Calculated properties

According to r2SCAN+rVV10, BaYAgTe3 (space group Cmcm) has a calculated band gap of 1.0 eV.
According to HSE06, a random alloy of W0.938Cr0.062Te2 (space group P63/mmc) has a calculated band gap of 0.7 eV.
At the r2SCAN level, tetragonal BaMnAsF (space group P4/nmm, #129) shows a calculated band gap of 1.3 eV.
At the HSE06 level, a random mixed crystal of Bi₁₂Ge₀.₆₆₇Sn₀.₃₃₃O₂₀ (space group I23, #197) shows a calculated band gap of 3.6 eV.
At the r2SCAN level, hexagonal Nb₃VSe₆ (space group P6₃22, #182) shows a calculated band gap of 0.0 eV.
According to HSE06, a random mixed crystal of SrAg₀.₅Cu₀.₅As (space group P6₃/mmc, #194) has a calculated band gap of 0.7 eV.
At the HSE06 level, a random mixed crystal of Ca₂Ga₀.₇₁₄Al₁.₂₈₆O₅ (space group Ima2, #46) shows a calculated band gap of 4.8 eV.
At the HSE06 level, a random alloy of SrHf0.75Zr0.25O3 (space group I4/mcm) (remark: The cell didn't keep the structure that is given, since the atoms of one kind of site moved 0.34 Å together, so its values are those of a distorted form) shows a calculated band gap of 5.6 eV.